DFT results

crystal  symmetry  system  theory  result  experiment
tetragonal Gd2MgGe2  P4/mbm, no. 127  -  GGA-PBE  volumetric mass density 6.93 g/cm3; atomization energy per atom 4.04 eV/atom; D(E_F) 0.30 per eV per atom  -
tetragonal NaMnF4  I41md, no. 109  -  r2SCAN+U  volumetric mass density 3.26 g/cm3; decomposition energy (negative if stable) 19 meV per atom  -
CaNi4B  P6/mmm  -  r2SCAN meta-GGA  volumetric mass density 6.48 g/cm3; atomization energy per atom 4.76 eV/atom; D(E_F) 0.519 per eV per atom  -
α-TeO2  P41212  -  r2SCAN+D4  volumetric mass density 6.00 g/cm3; decomposition energy (negative if stable) -64 meV per atom  density 6 g/cm³ (paratellurite, 293 K)
monoclinic SrSi2O5  C2/c, no. 15  spin-paired calculation  GGA-PBE  volumetric mass density 4.23 g/cm3; atomization energy per atom 6.06 eV/atom  -
hexagonal BiRuBr  P63/m, no. 176  -  GGA-PBE  volumetric mass density 7.23 g/cm3; decomposition energy (negative if stable) 307 meV per atom; atomization energy per atom 3.60 eV/atom; D(E_F) 1.01 per eV per atom  -
tetragonal YNi8BeSi4  I4/mcm, no. 140  -  r2SCAN meta-GGA  volumetric mass density 6.87 g/cm3; atomization energy per atom 5.19 eV/atom; D(E_F) 0.617 per eV per atom  -
cubic SrAcTi2O6  Fm-3m, no. 225  -  r2SCAN+U  volumetric mass density 6.77 g/cm3; decomposition energy (negative if stable) -1 meV per atom; D(E_F) 0.17 per eV per atom  -
hexagonal CsGeF5  P63/m, no. 176  -  GGA-PBE  volumetric mass density 3.30 g/cm3; decomposition energy (negative if stable) 2 meV per atom; atomization energy per atom 4.10 eV/atom  -
tetragonal Sr2CoH5  P4/nmm, no. 129  -  r2SCAN meta-GGA  volumetric mass density 3.88 g/cm3; decomposition energy (negative if stable) 37 meV per atom; atomization energy per atom 3.03 eV/atom  -
cubic CaNi4Zn  F-43m, no. 216  -  GGA-PBEsol  volumetric mass density 7.18 g/cm3; D(E_F) 1.28 per eV per atom  -
C4O2NCl3  P21  -  r2SCAN+D4  volumetric mass density 1.80 g/cm3; decomposition energy (negative if stable) 268 meV per atom  -
tetragonal K2BaAs2  I4/mmm, no. 139  -  HSE06 hybrid DFT  volumetric mass density 3.70 g/cm3  -
orthorhombic PbSc2O4  Cmcm, no. 63  -  r2SCAN meta-GGA  volumetric mass density 6.60 g/cm3; decomposition energy (negative if stable) 119 meV per atom; atomization energy per atom 6.17 eV/atom  -
orthorhombic LaY2C4S  Immm, no. 71  -  r2SCAN meta-GGA  volumetric mass density 4.88 g/cm3; decomposition energy (negative if stable) 13 meV per atom; atomization energy per atom 6.60 eV/atom; D(E_F) 0.34 per eV per atom  -
Ti4CN3  I4/mmm  -  r2SCAN meta-GGA  volumetric mass density 5.29 g/cm3; decomposition energy (negative if stable) -3 meV per atom; atomization energy per atom 6.82 eV/atom; D(E_F) 0.30 per eV per atom  -
monoclinic TcO(SO4)·H2O  Cc, no. 9  -  r2SCAN meta-GGA  volumetric mass density 3.30 g/cm3; decomposition energy (negative if stable) 45 meV per atom; atomization energy per atom 4.39 eV/atom  -
orthorhombic strontium dichloride (SrCl2)  Pnma, no. 62  -  GGA-PBE  volumetric mass density 2.82 g/cm3; atomization energy per atom 4.02 eV/atom  SrCl2 (Fm-3m): density 3.05 g/cm³ (given as specific gravity), cohesive energy 302.7 kcal/mol, or 4.375 eV per atom (298 K)
tetragonal BaCaCo2O5  P4/nbm, no. 125  -  r2SCAN+U+rVV10  volumetric mass density 5.51 g/cm3; decomposition energy (negative if stable) 9 meV per atom  -
orthorhombic barium copper sulfide fluoride (BaCuSF)  Cmcm, no. 63  -  r2SCAN meta-GGA  volumetric mass density 4.64 g/cm3; atomization energy per atom 4.71 eV/atom  -
triclinic Co2O2(SO4)·3H2O  P-1, no. 2  -  r2SCAN+rVV10  volumetric mass density 3.25 g/cm3; decomposition energy (negative if stable) 38 meV per atom; atomization energy per atom 4.14 eV/atom  -
tetragonal LaIr2P2  P4/nmm, no. 129  -  r2SCAN meta-GGA  volumetric mass density 11.43 g/cm3; atomization energy per atom 6.12 eV/atom; D(E_F) 0.37 per eV per atom  -
orthorhombic LaClF2  Cmcm, no. 63  -  r2SCAN meta-GGA  volumetric mass density 4.73 g/cm3; atomization energy per atom 5.68 eV/atom  -
hexagonal CaBi3  P63/mmc, no. 194  -  r2SCAN meta-GGA  volumetric mass density 8.83 g/cm3; decomposition energy (negative if stable) 108 meV per atom; atomization energy per atom 2.59 eV/atom; D(E_F) 0.49 per eV per atom  -